Computed values

Task: estimate the SCAN+rVV10 result for ScIn3O4Cl2Br2 in Fmm2 (remark: doubtful: it includes the strain energy of another functional's geometry).
Answer: energy of mixing from Sc2O2ClBr and In2O2ClBr in the Pmm2 structure 19.26 meV/atom